Task: estimate the PBEsol result for diffusion of the pair of substitutional As and a vacancy on Si sites along the Σ11 (113)[1-10] symmetric tilt grain boundary in fluorite CoSi2 (remark: not checked against measurements).
Answer: E_seg relative to the same defect in bulk CoSi₂ (negative = bound) -1.78 eV